Simulation summary

Au<sub>2</sub>ZrAl [Fm-3m, No. 225], (331) face by r2SCAN meta-GGA -> surface energy σ 1.29 J/m²
D03 TaW<sub>3</sub>, (331) face by r2SCAN meta-GGA -> surface energy σ 3.66 J/m²
Mn<sub>2</sub>B<sub>3</sub> [Cmcm, No. 63], (170) face by r2SCAN meta-GGA -> surface energy σ 1.93 J/m²
Ti<sub>10</sub>Al<sub>3</sub>Sb<sub>3</sub> [P-62m, No. 189], (10-12) face by r2SCAN meta-GGA -> surface energy σ 1.68 J/m²
TaCuAl [Amm2, No. 38], (120) face by r2SCAN meta-GGA -> surface energy σ 2.45 J/m²
telluronevskite (Bi<sub>3</sub>TeSe<sub>2</sub>), (0001) face by r2SCAN+rVV10 -> surface energy σ 0.16 J/m²
Fe3Pd4Cu [P4/mmm], (102) surface by r2SCAN meta-GGA -> surface energy σ 1.85 J/m²
Ti<sub>2</sub>PdCu<sub>2</sub> [Immm, No. 71], (110) face by r2SCAN meta-GGA -> surface energy σ 1.71 J/m²
thallium gallium telluride (TlGaTe<sub>2</sub>) [I4/mcm, No. 140], (301) face by r2SCAN+rVV10 -> surface energy σ 0.38 J/m²
YZrFe4 [F-43m], (111) surface by r2SCAN meta-GGA -> surface energy σ 1.88 J/m²
chalcopyrite CdSiSb<sub>2</sub>, (100) face by r2SCAN+rVV10 -> surface energy σ 0.67 J/m²
ScFe<sub>6</sub>Ga<sub>6</sub> [Immm, No. 71], (001) face by r2SCAN meta-GGA -> surface energy σ 1.73 J/m²
zinc-blende cadmium selenide, (100) face by r2SCAN+rVV10 -> surface energy σ 0.58 J/m²
PZT 20/80 (Pb<sub>5</sub>ZrTi<sub>4</sub>O<sub>15</sub>) [P4, No. 75], (211) face by r2SCAN+rVV10 -> surface energy σ 1.28 J/m²
β-nickel pyrophosphate, (110) face by r2SCAN+U -> surface energy σ 0.61 J/m²
chalcopyrite MgSnP<sub>2</sub>, (100) face by r2SCAN meta-GGA -> surface energy σ 0.86 J/m²
Sr<sub>2</sub>Ni<sub>8</sub>P [Amm2, No. 38], (011) face by r2SCAN meta-GGA -> surface energy σ 1.39 J/m²
Ni<sub>3</sub>Cu [I4/mmm, No. 139], (110) face by r2SCAN meta-GGA -> surface energy σ 2.35 J/m²
Ag<sub>2</sub>Ga<sub>2</sub>Se<sub>3</sub>S [C2, No. 5], (001) face by r2SCAN meta-GGA -> surface energy σ 0.39 J/m²
Mg<sub>2</sub>RuO<sub>4</sub> [P4<sub>1</sub>22, No. 91], (001) face by r2SCAN meta-GGA -> surface energy σ 1.39 J/m²
akimotoite (magnesium metasilicate) [R-3, No. 148], (2-1-16) face by r2SCAN meta-GGA -> surface energy σ 1.34 J/m²
Si2(CN2)N2 [Aea2], (111) surface by r2SCAN meta-GGA (remark: may be polar) -> surface energy σ 1.72 J/m²
Hf<sub>4</sub>GaN<sub>2</sub> [Cmcm, No. 63], (023) face by r2SCAN meta-GGA -> surface energy σ 2.02 J/m²
LiAlGeS<sub>4</sub> [I-4, No. 82], (301) face by r2SCAN meta-GGA -> surface energy σ 0.61 J/m²
Co<sub>4</sub>Pd<sub>3</sub> [I4/mmm, No. 139], (001) face by r2SCAN meta-GGA -> surface energy σ 1.61 J/m²
Y3Ni [Pnma], (031) surface by r2SCAN meta-GGA -> surface energy σ 1.08 J/m²
Zr<sub>21</sub>S<sub>8</sub> [I4/m, No. 87], (110) face by r2SCAN meta-GGA -> surface energy σ 1.55 J/m²
CoIr [P-6m2], (10-11) surface by r2SCAN meta-GGA -> surface energy σ 2.59 J/m²
La3NiZn3 [Imm2], (001) surface, no spin by r2SCAN meta-GGA -> surface energy σ 0.60 J/m²
UZr3Tc4 [Pmmm], (010) surface by r2SCAN meta-GGA -> surface energy σ 1.98 J/m²
Ca<sub>4</sub>SnS<sub>5</sub> [I4/mmm, No. 139], (001) face by r2SCAN+rVV10 -> surface energy σ 0.45 J/m²
BiInO<sub>2</sub> [P6<sub>3</sub>/mmc, No. 194], (10-10) face by r2SCAN+rVV10 -> surface energy σ 0.90 J/m²